Calculated properties

Q: What does r2SCAN meta-GGA give for an O atom (bonded to 2 Ga and 1 Zn; 2.78 Å from the defect) at an O vacancy (charge 0; the missing O was bonded to 1 In, 1 Ga and 1 Zn; nearest metals Ga at 1.5 Å, In at 1.9 Å, Zn at 3.0 Å, Zn at 3.4 Å and Zn at 3.7 Å) in low-density amorphous structure of InGaZnO4 at 5.24 grams per cubic centimetre (remark: such values missed their lab check; a learned potential made the glass)?
A: The ¹⁷O NMR quadrupolar coupling parameter C_Q is 5.38 MHz and the EFG asymmetry parameter η is 0.81.